Calculated properties

crystal & space group & system & method & result \\
\hline
MnRhCoSi & F-43m & biaxially strained by -3% in the (001) plane & DFT-PBEsol & average volume per atom 12 A^3/atom \\
Hg2InAlCl4 & Cm & - & LMBJ & electron effective mass 0.72 m₀ \\